Task: estimate the rev-vdW-DF2 result for the loss of one F atom from adsorbed MoF$_{6}$ to the Mo(110) surface, leaving MoF$_{5}$* and F*, at a CH$_{3}$ precoverage of 5.3 per nm² (surface cell area 1.12 nm²) (remark: the barrier may be too high, as the path starts above the reactants' lowest state).
Answer: d(Mo–F) at the transition state for the bond being cleaved 2.48 Å, magnitude of the imaginary vibrational wavenumber at the saddle point, slab kept rigid 126 1/cm, net adsorbate charge at the transition state from Bader analysis -2.32 e and ZPE(TS) − ZPE(reactant state) -0.04 eV

Q: What does rev-vdW-DF2 give for the reaction MoF* + H* → Mo* + HF* on Si-terminated tetragonal MoSi2(112) (remark: the saddle is only one stage's, and another may be higher; DFT didn't follow the whole path)?
A: The d(Mo–F) at the transition state for the bond being cleaved is 3.32 Å, the F–H distance in the transition state, forming bond is 0.95 Å, the magnitude of the imaginary vibrational wavenumber at the saddle point, slab kept rigid is 42 1/cm, the net adsorbate charge at the transition state from Bader analysis is 0.05 e and the ZPE(TS) − ZPE(reactant state) is 0.04 eV.

Task: estimate the rev-vdW-DF2 result for the Langmuir–Hinshelwood reaction between MoNF$_{2}$* and H* giving MoNF* and HF* on Mo/N-terminated beta-Mo$_{2}$N(001).
Answer: d(Mo–F) at the transition state for the bond being cleaved 3.13 Å, F–H distance in the transition state, forming bond 1.13 Å, magnitude of the imaginary vibrational wavenumber at the saddle point, slab kept rigid 409 1/cm, net adsorbate charge at the transition state from Bader analysis -1.04 e and ZPE(TS) − ZPE(reactant state) -0.06 eV

Task: estimate the rev-vdW-DF2 result for the step in which adsorbed MoF$_{5}$ and adsorbed SiCl$_{3}$ react to give adsorbed MoF$_{4}$ and adsorbed SiCl$_{3}$F on Si-terminated Mo$_{3}$Si(110) (remark: further bonds break past the saddle).
Answer: d(Mo–F) at the transition state for the bond being cleaved 1.90 Å, F–Si distance in the transition state, forming bond 2.96 Å, magnitude of the imaginary vibrational wavenumber at the saddle point, slab kept rigid 75 1/cm, net adsorbate charge at the transition state from Bader analysis -2.08 e and ZPE(TS) − ZPE(reactant state) -0.01 eV